DFT results

We ran SevenNet-0 (machine-learned potential) on a (0001)-oriented surface of omega-phase zirconium (5.2 Å thick film) and found that its specific surface energy is 1.49 J m⁻². Experiment gives Zr (α (hcp), P63/mmc) a mean surface energy of 1.9 J/m². We ran optB88-vdW on substitutional tungsten on the niobium site (W_Nb) in ordered Ta0.5Nb0.5C (P-6m2) (1/8 substitution) (remark: doubtful: it includes the strain energy of another functional's geometry) and found that its substitution energy is 1.24 eV. When a neutral selenium-on-molybdenum antisite (Se_Mo) in ordered W0.5Mo0.5Se1.5Te0.5 (P3m1) (24-atom supercell) is calculated with r2SCAN+rVV10, the theoretical maximum bandgap in the neighbourhood of the Fermi energy is 0.405 eV and the theoretical HOMO-LUMO energy gap ΔE_HL is 0.042 eV. We ran MACE-MPA-0 (machine-learned potential) on ordered Ba0.5Sr0.5PtSb3 (Amm2) and found that its maximum zone-centre vibrational frequency of the computational cell is 139.6 1/cm and its formation energy referenced to the I4mm phases of BaPtSb3 and SrPtSb3 is 2.726 meV atom⁻¹.